DFT-r2SCAN predicts that CSi (space group F-43m, No. 216) (fully relaxed (111)[-1-12] shear deformation) has a strain normal to the plane (at 1.4% shear strain) of 0.0 %, a strain normal to the plane (at 3.5% shear strain) of 0.0 %, a strain normal to the plane (at 7% shear strain) of 0.1 %, a strain normal to the plane (at 10.5% shear strain) of 0.3 %, a strain normal to the plane (at 14% shear strain) of 0.6 % and a strain normal to the plane (at 17.5% shear strain) of 1.0 %.
r2SCAN+rVV10 gives one HCl molecule in amorphous Si4O5N2 (at one cell's bottleneck, in a ring of 7 Si, 3 N and 4 O atoms, centred 2.14 Å from the nearest atom of the undisturbed glass, closest contact H to O 1.55 Å) (remark: not checked against measurements; a learned potential made the glass; for the intact gas, which may also react with the glass; a lower path may be missing; the top is approximate, as no saddle converged) a barrier to permeation (highest point of the easiest path through the glass, relative to the free gas) of 2.73 eV, a barrier to diffusion (highest point of the easiest path through the glass, relative to the lowest site) of 2.94 eV and a zero-point correction to the barrier to permeation of 0.08 eV.
DFT-r2SCAN gives P21/c ZrO2 co-doped with 6.25% Al and 3.12% Ge on the cation sublattice, charge-compensated by vacancies on 1.56% of O sites (zero external stress, random alloy modelled by one Zr29Al2GeO63 SQS) (remark: not checked against measurements; the polar phase is strongly distorted) an energy relative to the polar Pca21 phase of -33.1 meV per formula unit.
ωB97M-V//PBE0-D3(BJ) gives the gas-phase reaction Sn(nBu)Cl3 → SnHCl3 + C4H8 (C4H8: 1-butene) (remark: not checked against measurements) a reaction enthalpy at 298 K of 127.9 kJ/mol, a Gibbs energy of reaction at 298 K and 1 bar of 79 kJ/mol, a Gibbs energy of reaction at 500 K and 1 bar of 43 kJ/mol and a Gibbs energy of reaction at 700 K and 1 bar of 7 kJ/mol.
DFT-HSE06 gives an Os atom occupying a Zr lattice site in baddeleyite (O2Zr) (spin-polarized, total moment 2 μB at charge state +2 and 3 μB at charge state +1) (remark: a lower electronic state was found; the carrier changes its orbital on the way; the host also self-traps holes; such barriers missed their lab check, and real ones can be far lower) a Marcus capture barrier (hole capture at charge +1) of 0.00 eV.
harmonic transition-state theory on optB88-vdW//rev-vdW-DF2 gives the dissociation of adsorbed CHCHCHCHCCHC into adsorbed CCHCHCHCCHC and H on Ru(10-11) (remark: the same calculation in rev-vdW-DF2 missed its lab check on barriers) a log10 of the forward rate constant in s⁻¹ (200 °C) of 11.0, a log10 of the forward rate constant in s⁻¹ (300 °C) of 11.5, a log10 of the forward rate constant in s⁻¹ (400 °C) of 11.8 and a log10 of the backward rate constant in s⁻¹ (300 °C, per site at unit coverages) of 5.7.
DFT-r2SCAN gives nitrogen incorporated in place of oxygen in an amorphous oxide of In, Ga and Zn in the atomic ratio 1:4:1 (at an O site with original Ga–O bond lengths of 1.88, 1.89 and 2.00 Å, E_F at the CBM, referenced to ½N2 and ½O2) (remark: a learned potential made the glass; not checked against measurements, and a related check on crystals missed; a single hole may be bound too weakly; one site in one model; may include the glass's own relaxation) a formation energy (charge 0) of 4.82 eV.
r2SCAN+rVV10 predicts that the band of the C-H stretch of CH bonded to two C and Ru (4 modes per cell) at the reacting site after the step O-H* + Ru(EtCp)(dmpd) → O-Ru(EtCp)* + Hdmpd (dmpd = 2,4-dimethylpentadienyl) on Q³ α-cristobalite SiO2(101) surface (4.9 SiOH nm⁻²) (cell area 1.6 nm²) (remark: not checked against measurements; the product may have lower forms) has an infrared intensity (per cell, field normal to the surface) of 2.6 km/mol.
harmonic transition-state theory on rev-vdW-DF2 gives the conversion of PtCl2(CO)2* + SiCl3* into PtCl(CO)2* + SiCl4* on the Si-terminated PtSi(011) slab (bulk cell with b < a < c) (remark: this method missed its lab check on barriers; a bond is so stretched that an adsorbate may be little more than its pieces; further bonds break past the saddle) a log10 of the backward rate constant in s⁻¹ (300 °C, per site at unit coverages) of 10.5.
DFT-PBEsol predicts that HfO2 in the polar orthorhombic Pca2_1 phase ((101) film, -2% biaxial strain, single domain, axis 1 = long axis, axis 3 ∥ P (fluorite reference)) (remark: not checked against measurements) has a piezoelectric constant e33 of -1.59 C/m², a piezoelectric constant e31 of -1.42 C/m², a piezoelectric constant e32 of -1.70 C/m², a piezoelectric constant e15 of -0.22 C/m² and a piezoelectric constant e24 of 0.67 C/m².
DFT-HSE06 predicts that Cl on S's site in free-standing monolayer GeS (puckered) (remark: the same atoms are lower as another defect; such sites, shapes and spins missed their lab check) has a net spin moment (charge -1) of 0.0 μB, a distance from the Cl atom to its nearest neighbour, Ge (charge -1) of 2.27 Å and a Bader charge of the Cl atom (charge -1) of -0.65 e.
HSE06 on r2SCAN+rVV10 geometries gives rock salt Al0.75Sc0.25N with Ge on 18.8% of the cation sites and compensating vacancies on 6.25% of the cation sites (stress-free, one quasi-random Al24Sc12Ge9N48 cell) (remark: the same calculation in r2SCAN+rVV10 missed its lab check) an energy relative to the wurtzite phase of 219.5 meV per formula unit.
DFT-PBEsol gives the Sb–vacancy pair (E center) in c-Si (in the lowest-lying minimum on its diffusion path) (remark: a rival form or path lies close; the same calculation in r2SCAN missed its lab check) a relaxation volume (charge +1, Fermi level at the valence band top) of -9.0 Å³ and a relaxation volume (charge +1, Fermi level at the conduction band bottom) of -12.0 Å³.
r2SCAN + harmonic transition-state theory predicts that H interstitial migration in AlNi (space group Pm-3m, No. 221) (ignoring quantum-mechanical tunneling) (remark: not checked against measurements) has a ratio of deuterium's diffusivity to hydrogen's (100 °C) of 0.89, a ratio of deuterium's diffusivity to hydrogen's (400 °C) of 0.78 and a ratio of deuterium's diffusivity to hydrogen's (800 °C) of 0.74.
DFT-r2SCAN predicts that interstitial H in rutile SnO2 (space group P42/mnm) (in its lowest form at each charge) (remark: not checked against measurements) has a lowest principal value of the elastic dipole (positive if it expands the crystal) (charge +1, Fermi level at the valence band top) of -2.8 eV, a middle principal value of the elastic dipole (positive if it expands the crystal) (charge +1, Fermi level at the valence band top) of 2.9 eV and a highest principal value of the elastic dipole (positive if it expands the crystal) (charge +1, Fermi level at the valence band top) of 7.8 eV.
RPBE on r2SCAN+rVV10 geometries predicts that Pt(111), with a quarter layer of O in fcc hollows (2×2) has a work function of 5.56 eV.
r2SCAN with semicore states gives an O atom (bonded to 3 In at 1.97 to 2.12 Å) in amorphous In2O3 (quenched structure 4, no defects) (remark: such values missed their lab check; a learned potential made the glass) a quadrupole coupling C_Q of ¹⁷O of 5.25 MHz.
r2SCAN+rVV10 predicts that the reaction Ti* + NbCl5(g) → [1 Nb in Ti's place, with 1 Cl adsorbed]* + TiCl4(g) at a top Ti atom (originally bonded to 5 O) on bare rutile TiO2(110) (1.15 nm² cell) (remark: not checked against measurements; sensitive to the slab's thickness) has a reaction energy of the conversion of -0.79 eV.
HSE06 on r2SCAN geometries gives an O atom (bonded to 2 In and 1 Ga; to 2 In, 1 Ga and 1 Zn without the defect; 2.64 Å from the defect) at an O vacancy holding one H (charge -1; as H on metal; the missing O was bonded to 1 In, 1 Ga and 1 Zn; nearest metals Zn at 1.6 Å, In at 2.0 Å, Ga at 2.5 Å, Zn at 3.1 Å and Zn at 3.5 Å) in a-InGaZnO4 model prepared by cooling at 270 K/ps (remark: such values missed their lab check; a learned potential made the glass; it may ionize in a larger cell; metals trap two of the electrons, and in HSE06 such forms are almost never as stable as charge +1; includes a lasting rearrangement of the glass) a quadrupole coupling C_Q of ¹⁷O of -2.86 MHz.
DFT-r2SCAN predicts that an excess Be atom in non-crystalline Ta2N (atom relaxed after insertion at the largest voids, unweighted mean over sites) (remark: a learned potential made the glass) has a magnetic moment of Be (at the easiest hop's saddle) of 0.0 μB and a distance from Be to its nearest atom (at the easiest hop's saddle) of 1.72 Å.
DFT-r2SCAN gives O vacancy with 2 added F atoms near the amorphous HfO2/amorphous In3GaZn2O8 interface (distance from interface 1 into the amorphous In3GaZn2O8: 2.9 Å) (remark: one site in one model; not checked against measurements) a binding energy (positive if bound) relative to 2 free F atoms (charge 0 before and after) of 10.13 eV.
ωB97M-V//ωB97X-D3(BJ) gives the gas-phase dissociative ionization e⁻ + LaCl2(SMe) → LaCl(SMe) + Cl⁺ + 2 e⁻ (remark: not checked against measurements) a thermochemical threshold energy at 0 K of 18.45 eV.
rev-vdW-DF2 gives an adlayer of BH on Mo(321) (1.11 nm² cell) a work function (16.2 per nm²) of 4.54 eV, a mean Bader charge per adsorbate (16.2 per nm²) of -0.38 e, a work function (21.6 per nm²) of 4.65 eV, a mean Bader charge per adsorbate (21.6 per nm²) of -0.30 e, a work function (22.5 per nm²) of 4.72 eV and a mean Bader charge per adsorbate (22.5 per nm²) of -0.28 e.
DD-PBE0 on HSE06 geometries gives a Sb atom occupying a N lattice site in wurtzite GaN (space group P63mc, No. 186) (charge +2, spin 1, about C1 symmetry, nucleus: Ga with 3 N at 1.89 to 1.92 Å and 1 Sb at 2.47 Å, 2.47 Å from the atom with the most spin) (remark: the ground state is unsure; the isotropic part lacks core polarization) an isotropic ⁶⁹Ga hyperfine coupling a of -40.9 MHz and an axial ⁶⁹Ga hyperfine coupling b (A∥ = a + 2b) of 12.1 MHz.